Calculated properties

formula & space group & observed & theory & remark & E$_{form}$ [eV atom⁻¹] \\
\hline
Ag$_{2}$GeS$_{3}$ & P2$_{1}$/c, No. 14 & Ag2GeS3 (Cmc21): formation enthalpy = -198 kJ/mol (298 K, EMF) & DFT (r2SCAN) & - & -0.30 \\
V$_{5}$WRu$_{4}$ & P4/mmm, No. 123 & - & SevenNet-l3i5 (machine-learned potential) & - & -0.22 \\
CoNi5Zn6 & Cmmm & - & PET-OMat-S (machine-learned potential) & - & -0.21 \\
Ti3Ru & P4/mmm & - & DFT (r2SCAN) & - & -0.40 \\
ordered ZnGa$_{1.5}$Al$_{1.25}$In$_{0.25}$ & C2/m, No. 12 & - & DFT (PBEsol) & - & 0.06 \\
HfTa$_{2}$AlC$_{2}$ & P6$_{3}$/mmc, No. 194 & - & vdW-DF-cx & - & -0.76 \\
SnPtO$_{4}$ & I4$_{1}$md, No. 109 & - & MACE-MPA-0 (machine-learned potential) & - & -1.19 \\
AgAuNi$_{6}$In$_{2}$ & Cm, No. 8 & - & DFT (r2SCAN) & doubtful: it includes the strain energy of another functional's geometry & 0.08 \\
ordered Mg$_{0.25}$Zn$_{0.75}$O & C2/m, No. 12 & - & DFT (r2SCAN) & - & -1.95 \\
ordered Mg$_{0.4}$Cd$_{0.6}$S$_{0.6}$Se$_{0.4}$ & R3m, No. 160 & - & PET-MAD-S 1.6+D3(BJ) (machine-learned potential) & - & -1.13 \\
HfTiGe2O8 & Imm2 & - & DFT (PBEsol) & - & -2.46 \\
Ti$_{4}$Ta$_{2}$C$_{5}$ & C2/m, No. 12 & - & DFT (r2SCAN) & - & -1.01 \\